Task: estimate the SevenNet-l3i5 (machine-learned potential) result for tetragonal MoNiTi₂ (space group P4/mmm).
Answer: modulus of rigidity (Hill average) 50.91 GPa, isotropic Young's modulus in the Voigt–Reuss–Hill (VRH) scheme 139.3 GPa, elastic constant C11 240.9 GPa, elastic constant C12 146.6 GPa, elastic constant C13 147.0 GPa and elastic constant C33 226.1 GPa

Q: What does r2SCAN give for inverse trirutile Cr2WO6 (space group P42/mnm) (remark: not the ground state)?
A: The net spin moment is 0.67 μB/atom.

Task: estimate the r2SCAN result for the neutral C vacancy (next to 1 Hf, 3 Nb and 2 W) in triclinic C₄HfNb₄W (space group P1̄) (30-atom supercell, referenced to the pure elements).
Answer: defect formation enthalpy ΔHf 1.22 eV

Q: What does PBEsol give for a triclinic Ir₂MnNi₆(001) slab (space group P1̄) (film thickness 21.6 Å) (remark: not the ground state)?
A: The workfunction is 4.67 eV.

Q: What does PET-MAD-S 1.6 (machine-learned potential) give for Y9ZnGa2 (space group Cmmm)?
A: The transverse elastic wave velocity in the polycrystal is 2.320 km/s and the Debye temperature derived from elastic moduli is 252.2 K.

Q: What does r2SCAN give for a tetragonal Ge₃Nb₄W(100) slab (space group I4/mcm) (film thickness 10.0 Å)?
A: The workfunction is 4.24 eV.

Task: estimate the HSE06 result for the (10-10) surface of Hf3Rh2PdAl3 (space group P-62m) (6.2 Å film).
Answer: theoretical band gap 0.00 eV

Q: What does r2SCAN+SOC give for CaIr2RhAl4 (space group R-3m)?
A: The density of states within about 0.2 eV of the Fermi energy is 0.158 states/eV per atom.

Task: estimate the WC result for an orthorhombic B₄FeHf(010) slab (space group Cmmm) (film thickness 9.0 Å).
Answer: workfunction 4.51 eV

Q: What does HSE06 give for a (112̄0)-oriented slab of B₂Gd (thickness ≈ 8 Å)?
A: The density of states within about 0.2 eV of the Fermi energy is 0.270 states/eV per atom, the spin polarisation near the Fermi level is -12.91 % and the maximum spin magnetic moment on a single atom is 7.127 μB.

Q: What does PBEsol+DMFT give for CuNi2Ag3Al2 (space group Pmm2)?
A: The largest long-lived d-shell local moment in the paramagnetic state is 0.092 μB, the largest instantaneous d-shell magnetic moment is 0.975 μB and the effective mass enhancement is 1.339.

Q: What does r2SCAN give for neutral Nb on the Se site (site 2 of 3) in a sheet of Mo₃Nb₂S₇Se₃ (periodic cell with 30 atoms)?
A: The out-of-plane distance between the outermost atoms is 3.428 Å, the average outward displacement of the defect's nearest neighbors is 0.096 Å and the maximum atomic displacement in the host lattice is 0.253 Å.

Task: estimate the PBEsol result for NaBa2Sr2Ta3O12 (space group Fmmm) (remark: doubtful).
Answer: direction-averaged hole mass mh (harmonic mean) 1.072 m₀

Task: estimate the PBEsol result for a (112̄0)-oriented slab of BaCuGeSr (roughly 9 angstroms thick, using the ordered phase's crystallographic axes, outermost barium atoms replaced by lithium).
Answer: theoretical band gap 0.00 eV

Task: estimate the r2SCANh result for O-site S (site 1 of 3) in orthorhombic O₃W (space group Pbcm) (1 out of 24).
Answer: theoretical largest spacing between adjacent energy levels near the Fermi level 1.708 eV and theoretical E_LUMO − E_HOMO 1.708 eV
In experiments on undoped O3W (monoclinic, P21/c), the band gap is 2.8 eV.

Q: What does HSE06 give for Au-site Ga in orthorhombic AlAu (space group Pnma) (6.25% Ga doping) (remark: doubtful: the cells may differ in a second way, such as a distortion that only some of them made, so their differences needn't come from the stated change)?
A: The density of states within about 0.4 eV of the Fermi energy is 0.180 states/eV per atom.

Task: estimate the PBEsol result for tetragonal Ba₂MoO₆Zr (space group I4/mmm).
Answer: density of states within about 0.4 eV of the Fermi energy 0.378 states/eV per atom and maximum spin magnetic moment on a single atom 0.000 μB

Task: estimate the PBEsol result for monoclinic In₂Nb₅ (space group C2/m).
Answer: lowest zone-centre optic mode frequency (negative when imaginary) 92.53 cm-1

Q: What does MS-B86bl give for monoclinic CaClFeO₂ (space group C2/m)?
A: The net spin moment is 1.00 μB/atom.

Q: What does HSE03 give for tetragonal Al₃Fe₂Ir (space group P4/mmm)?
A: The density of states within about 0.2 eV of the Fermi energy is 0.192 states/eV per atom, the spin polarisation near the Fermi level is -8.46 % and the maximum spin magnetic moment on a single atom is 2.508 μB.

Q: What does DD-RSH-CAM give for 2H-MoS₂ (space group P6₃/mmc)?
A: The theoretical largest spacing between adjacent energy levels near the Fermi level is 1.443 eV and the theoretical E_LUMO − E_HOMO is 1.443 eV.

Task: estimate the r2SCAN+rVV10 result for trigonal Co₃FeNi₈ (space group P3̄1m).
Answer: theoretical band gap 0.00 eV

Task: estimate the SOGGA result for an orthorhombic ordered Cd₀.₂Hg₀.₈S₀.₄Se₀.₆(100) slab (space group Imm2) (film thickness 8.5 Å).
Answer: theoretical minimum vertical band gap 0.703 eV

Q: What does rev-vdW-DF2 give for a sheet of MoReS4 (space group C2/m) (2 layers)?
A: The workfunction is 5.92 eV.